When orthorhombic sodium indium bromide (Na2InBr3) (Immm) is calculated with vdW-DF-cx, the average volume per atom is 29.8 Å³/atom.

When tetragonal TaO5P (P41) is calculated with at 0 K, r2SCAN, the maximum clamped Pockels coefficient r^S is 59.70 pm/V, the maximum clamped electro-optic figure of merit n³r is 484.5 pm/V and the max. n³r^S/ε (ε parallel to the field) is 12.40 pm/V.

We ran GGA-PBEsol on monoclinic calcium hafnium sulfide (CaHf3S6) (C2/m) and found that its average volume per atom is 21.7 Å³/atom.

We ran HSE06+D3 on orthorhombic gold aluminum sulfide (AuAlS3) (Pmma) and found that its computed minimum vertical gap between the valence and conduction bands is 1.04 eV, its computed fundamental gap including spin–orbit effects is 1.00 eV, its theoretical density is 5.05 g/cm³ and its formation energy ΔEcp relative to the most competing phases is 157 meV/atom.

We ran r²SCAN on NaGaH4 (I41/a) and found that its enthalpy of formation is -0.15 eV atom⁻¹.

When cubic gold tin antimonide (AuSnSb) (P213) is calculated with r²SCAN, the enthalpy of formation is -0.10 eV atom⁻¹.

We ran r²SCAN on delta-MoN (P63mc) and found that its enthalpy of formation is -0.51 eV atom⁻¹. Experimentally, MoN (phase not stated) has a formation enthalpy of -17 kcal/mol, or -0.369 eV/atom.

When Y2BeO4 (Pnma) (temperature: 300) is calculated with r²SCAN, the phonon thermal conductivity κph in the direction where it is highest, from the Boltzmann equation with r2SCAN at room temperature is 4.74 W/m-K, the Tr(κL)/3 of the isotopically pure material at room temperature (BTE, r2SCAN functional) is 3.64 W/m-K, the four-phonon contribution to the total scattering rate of heat-carrying phonons at room temperature (BTE, r2SCAN) is 15 % and the Λ at κ_cum/κL = 0.5 (r2SCAN phonon BTE, 300 K) is 22.7 nm.